DFT results

r²SCAN ΔSCF on r²SCAN+rVV10 geometries gives an N atom (in C6H18N3Zr; bonded to 2 H and Zr; accepting an H bond from N) of the adsorbed product of the step N-Zr(NEtMe)3* + NH3 → N-Zr(NH2)(NEtMe)2* + HNEtMe (earlier: Zr(NEtMe)4 binds at N-H and loses NEtMe as HNEtMe) on β-Si₃N₄(0001) slab terminated by 6.0 NH₂ and 6.0 NH per square nanometer of surface (θ = 0.67 nm⁻²) (remark: its lab check passed, but had no case like this; the product may have lower forms) a N 1s BE (vs. E_vac of the adsorbate-free surface, one-point calibration to experiment) of 401.11 eV, a N 1s core-level shift with respect to the substrate line of 0.69 eV, an initial-state N 1s chemical shift referenced to the substrate signal of 0.05 eV and a final-state contribution to the N 1s core-level shift relative to the substrate peak of 0.64 eV.

LAK on r²SCAN geometries predicts that an In atom (bonded to 5 O; 2.48 Å from the defect) at interstitial H (charge -1; as a hydroxyl; nearest metals In at 2.5 Å, Zn at 2.7 Å, Zn at 2.7 Å, In at 3.6 Å and Ga at 3.6 Å) in amorphous InGaZnO4 of low density (4.75 g/cm³) (remark: such values missed their lab check, which had only other elements; a learned potential made the glass; metals trap two of the electrons, and in HSE06 such forms are almost never as stable as charge +1) has a ¹¹⁵In C_Q of 162 MHz.

DD-r²SCAN predicts that a vacancy–C defect pair (VO–CO) in monoclinic hafnia in #14 (on O bonded to 3 Hf at 2.08 Å on average and O bonded to 3 Hf at 2.08 Å on average, magnetization 1 μB per cell at charge +3 and 0 μB per cell at charge +2, not the lowest-energy form at charge +2) (remark: it has rearranged away from the named sites; one charge is never the lowest (negative U); the host also self-traps holes; from an extrapolated curve; such barriers missed their lab check, and real ones can be far lower) has an Eb,p (classical, CC diagram, q = +2 before capture) of 0.90 eV.

transition-state theory on ωB97M-V//r²SCAN+rVV10 predicts that the reaction O-H* + InMe3 → O-InMe2* + CH4 (first ligand exchange) on OH/H-terminated Si₀.₅Ge₀.₅(100), OH on the dimer Si and H on the dimer Ge, alternating sides along the row (A = 1.22 nm² per surface cell) (remark: r2SCAN+rVV10 missed its lab check on barriers; one random arrangement of the alloy) has a log10 k (s⁻¹) for barrier crossing from the adsorbed state, 300 °C of 5.3 and a log10 k (s⁻¹) for barrier crossing from the adsorbed state, 400 °C of 6.4.

DFT (r2SCAN) gives an In atom (bonded to 5 O; 2.56 Å from the defect) at interstitial H (charge +1; as a hydroxyl; nearest metals In at 2.5 Å, In at 2.6 Å, Zn at 2.6 Å, In at 2.7 Å and Zn at 2.7 Å) in amorphous oxide with a metal composition of In:Ga:Zn = 5:1:3 (remark: not checked against measurements; a learned potential made the glass; without the cell's charged background, about 0.2 eV higher per unit of positive charge; with the core hole its sign may differ) an initial-state indium 1s core-electron binding energy minus its mean value in the film without defects of 0.11 eV and an In 1s BE shift (initial state only, same atom, defective minus pristine) of 0.03 eV.

hybrid DFT (HSE06) predicts that C on O's site next to Sr on Zr's site in monoclinic ZrO2 in P21/c (in its lowest form at each charge) (remark: the supercell may bias an open shell's anisotropy; its two charges lie on unlike sites or axes; a charge isn't stable at this strain; not checked against measurements) has a (0/-1) charge transition level above the VBM at +2% biaxial strain in the (001) plane of 2.857 eV.

r²SCAN+rVV10 with HSE06 band edges gives Gd incorporated on the Sb sublattice (GdSb) in BiSbTe₃ in #10 (ordered structure, atoms exchanged with the bulk elements) (remark: an unsure finite-size correction; the guest's 4f shell is frozen; not checked against measurements) a formation energy (EF = Eg/2) of -3.61 eV and a favored charge state for the Fermi level at the gap center of 0.00 e.

RPBE predicts that a threefold-coordinated Si atom (O_3≡Si•) near the interface of SiO₂ on Si(001) (model 3) (3.6 Å into the amorphous SiO2 from interface 2, total charge 0, reaction: Si-H + NH3 → Si-NH2 + H2) (remark: one path at one site in one model; not checked against measurements) has a saddle-point energy measured from the neutral passivated site and a gas-phase NH₃ molecule at infinite separation of 1.88 eV.

DD-r²SCAN predicts that Ta incorporated on the Ga sublattice (TaGa) in gallium phosphide (lowest-energy structure taken separately for each charge) (remark: not checked against measurements) has an isotropic elastic dipole in charge state 0 (positive for lattice expansion) of 4.2 eV.

RPBE ΔSCF on r²SCAN+rVV10 geometries gives an Al atom (in C4H10AlO; bonded to O and C, and to 2 N and 2 Ti of the surface) of the adsorbed product of the step AlMe2(OiPr) → AlMe(OiPr)* + Me* on bare, unpassivated (100) TiN (θ = 0.86 nm⁻²) (remark: not checked against measurements; the program warned about the relaxation's electronic state; the product may have lower forms) a core-level Al 2p3/2 binding-energy shift (relative to Al bonded to O and 2 C in gaseous AlMe2(OiPr), after adding the adsorbate-free surface's work function) of -2.66 eV.

r²SCAN-D4/SMD//B3LYP-D4 gives the cleavage of the Si–N bond by HF in water for the SiF₃-NHBH₂ cluster model of SiBN (plus 3 explicit H2O, etchant conc. 1 M, proceeding associatively) (remark: this method missed its lab check; ωB97M-V's Si-N barriers are far below those from measured etch rates) a Δ‡G at 25 °C (greatest increase from the reactants or any preceding local minimum) of 36.7 kJ mol⁻¹ and a lg(k/s⁻¹) per bond from Eyring theory at 25 °C and c(etchant) = 1 mol/L of 6.4.

DFT (r2SCAN) predicts that a Si–C defect pair (SiB–CAs) in cubic boron arsenide in #216 (charge 0, C3v symmetry, local vibrational mode: the 3rd highest of 9, mostly of atoms other than the defect's C and Si, 2-fold degenerate, in a phonon gap) has a normalized kinetic energy distribution (KED) weight of the B atom contributing 4th most to the mode out of 5 nearby of 0.03 and a normalized kinetic energy distribution (KED) weight of the B atom contributing 5th most to the mode out of 5 nearby of 0.02.